First-principles data

1. Ge4SSe3 in Pm: vdW-DF-cx formation energy per atom -0.36 eV/atom
2. ordered Hf0.5Zr0.5Mo2N3 in P312, trigonal, -1% biaxial strain in the (0001) plane: DFT-PBEsol calculated electronic band gap 0.00 eV
3. LiCdSn in P63/mmc: DFT (r2SCAN) DOS within ~0.2 eV of E_F 0.337 states/eV per atom
4. CaLiBi in P4/nmm: PET-OMat-S (machine-learned potential) K_0 31 GPa
5. InNbO2S2 in P21, monoclinic, +1.6% biaxial strain in the (001) plane, other dimensions held: DFT-PBEsol calculated lowest direct band-gap energy E_dir 1.716 eV
6. Pt2GeSi2 in I4/mmm, tetragonal: MACE-MPA-0 (machine-learned potential) (remark: doubtful: it relaxed to a cell whose proportions differ from the given one's by over 8%) formation energy per atom -0.33 eV/atom
7. ordered CdSe0.25Te0.75 in Pmm2, orthorhombic: Stillinger-Weber (force field) mean atomic volume 32.3 Å³/atom
8. ordered Hf0.5Zr0.25Ti0.25N in P2/m, monoclinic, +2% biaxial strain in the (001) plane: DFT-PBEsol DOS within ~0.2 eV of E_F 0.362 states/eV per atom, energy difference ΔE with respect to the unstrained lattice 12.16 meV atom⁻¹, mean in-plane normal stress in the tension-positive convention 9.238 GPa